Calculated properties

HSE06 hybrid DFT gives the Ga-H pair (Ga_Hf–H_i) in hafnium zirconate (HfZrO4) (Pc) (polar orthorhombic phase, Hf and Zr in alternate (001) planes, charge -1, spin 1/2, about C1 symmetry, nucleus: O with 1 Ga at 1.99 Å, 2 Zr at 2.17 to 2.21 Å and 1 Hf at 2.23 Å, 1.99 Å from the atom with the most spin) (remark: this charge is never the stable one) a principal ¹⁷O hyperfine value (smallest in size) of -61.7 MHz, a principal ¹⁷O hyperfine value (middle in size) of -61.8 MHz, a principal ¹⁷O hyperfine value (largest in size) of -87.8 MHz and a core-polarization part of the isotropic ¹⁷O hyperfine coupling of 6.20 MHz.
HSE06 hybrid DFT predicts that the Si-Y pair (SiAl–YAl) in alpha-aluminum(III) oxide (R-3c) (charge 0, spin 1/2, about C3 symmetry, nucleus: O with 1 Si at 1.71 Å and 3 Al at 1.90 to 2.11 Å, 1.71 Å from the atom with the most spin, mean of 3 alike) (remark: this charge is never the stable one) has a principal ¹⁷O hyperfine value (smallest in size) of -36.4 MHz, a principal ¹⁷O hyperfine value (middle in size) of -36.6 MHz, a principal ¹⁷O hyperfine value (largest in size) of -52.0 MHz and a core-polarization part of the isotropic ¹⁷O hyperfine coupling of 3.05 MHz.